DFT results

When potassium lutetium indium oxide (K$_{2}$LuInO$_{4}$) (P2/m) is calculated with hybrid DFT (HSE06), the computed VBM–CBM gap is 4.15 eV. When BeMg$_{3}$Te$_{2}$S$_{2}$ (Cm) is calculated with DFT-PBEsol, the E$_{f}$ is -0.92 eV/atom.